Computed values

Bi2O2(SO3) (P1, no. 1) / r2SCAN meta-GGA / computed direct gap E_g^dir 3.13 eV / computed E_g^SOC 1.90 eV
Y3O4Br (Cmcm) / r2SCAN meta-GGA / computed direct gap E_g^dir 4.97 eV
Bi6SeO12 (R-3, no. 148) / r2SCAN meta-GGA / computed direct gap E_g^dir 2.48 eV / computed E_g^SOC 2.16 eV
Na3WO4Cl (P4/nmm) / r2SCAN meta-GGA / computed direct gap E_g^dir 5.32 eV / computed E_g^SOC 5.28 eV